Calculated properties

hybrid DFT (HSE06) run on Sc2Ta3Zn in P4/mmm finished: computed E_gap = 0.00 eV
TASK run on Ag3C6LiNa2 in R32, +0.75% uniaxial strain along [11-20] finished: computed E_gap = 3.14 eV
hybrid DFT (HSE06) run on CdS3Se2Zn4 in R3m finished: computed E_gap = 2.31 eV
hybrid DFT (HSE06) run on rhombohedral GaLaO3, -1% uniaxial strain along [0001] finished: computed E_gap = 5.47 eV; vs experiment: unstrained GaLaO3 (orthorhombic perovskite, Pnma): band gap = 4.4 eV
DD-r²SCANH+SOC run on Cl2I4Rb2Zr in C2/m finished: computed E_gap = 4.02 eV
hybrid DFT (HSE06) run on Pb3STe3Zn in R3m, on the lattice of Pb3CdSTe3 (remark: doubtful: the cells may differ in a second way, such as a distortion that only some of them made, so their differences needn't come from the stated change) finished: computed E_gap = 0.71 eV
WC run on CaIPSr in R3m finished: computed E_gap = 1.57 eV
DFT (LDA) run on Ge4TiV in F222 finished: computed E_gap = 0.00 eV
hybrid DFT (HSE06) run on ZnHfN2 in I-42d, +2.4% biaxial strain in the (001) plane finished: computed E_gap = 3.30 eV
hybrid DFT (HSE06) run on TaPO5 in P4/nmm finished: computed E_gap = 5.53 eV
HSE06+D3(BJ) run on AsMg2PS6 in R3 finished: computed E_gap = 3.30 eV
hybrid DFT (HSE06) run on GeNbRh in F-43m finished: computed E_gap = 1.37 eV
WC run on Li2MgGeSe4 in I-4 finished: computed E_gap = 1.97 eV
PBEsol+D3(BJ) run on CdI6Sr2 in P-31m, at 4.5 GPa finished: computed E_gap = 1.95 eV
hybrid DFT (HSE06) run on Ni2PtTi in P4/mmm finished: computed E_gap = 0.00 eV
GW (G0W0 from r²SCAN) run on ZnGeO3 in Amm2 finished: computed E_gap = 4.10 eV
hybrid DFT (HSE06) run on LiPdSnY in F-43m finished: computed E_gap = 0.47 eV
SCAN run on Ba4SSe3 in Cmmm finished: computed E_gap = 2.40 eV
DFT (r2SCAN) run on 1T-NbTe2 in P-3m1 finished: computed E_gap = 0.00 eV; vs experiment: NbTe2 (C2/m): band gap = 0 eV (a metal, no gap)
HLE17 run on AgB2CuS2Se2 in C2, -0.8% biaxial strain in the (010) plane finished: computed E_gap = 2.58 eV
LAK run on Al2Ca2O5 in Fmmm finished: computed E_gap = 4.34 eV
DD-RSH-CAM run on CsKLi2S2 in P4mm, on the lattice of CsKLi2Se2 finished: computed E_gap = 4.10 eV
hybrid DFT (HSE06) run on BaCaBiSbO6 in R3 finished: computed E_gap = 3.28 eV
DD-r²SCANH+SOC run on BiF6Tl in R-3 finished: computed E_gap = 5.34 eV
EV93 run on HfCuZn in Immm finished: computed E_gap = 0.00 eV
DFT (r2SCAN) run on Ca3N2 in P-3m1, -1.2% biaxial strain in the (10-10) plane finished: computed E_gap = 2.21 eV; vs experiment: unstrained Ca3N2 (α, anti-bixbyite, Ia-3): band gap = 1.55 eV
hybrid DFT (HSE06) run on AgCuGeTe4Zn in I-4 (remark: doubtful) finished: computed E_gap = 0.42 eV
hybrid DFT (HSE06) run on BaCuZn in P-6m2, on the lattice of BaAuCu finished: computed E_gap = 0.00 eV
DFT (r2SCAN) run on Al2SSe2 in Cc, -2% biaxial strain in the (010) plane finished: computed E_gap = 3.34 eV
DD-RSH-CAM run on AlLuO6Sc2 in R3 finished: computed E_gap = 8.07 eV
r²SCAN+D3(BJ) run on BaCd3Pt in I4mm finished: computed E_gap = 0.00 eV
MGGAC run on AlLiO2 in I-42d finished: computed E_gap = 6.40 eV